Within HSE06, monoclinic AsO$_2$Tl in C2/c, #15 is found to have a computed band-gap energy of 2.53 eV.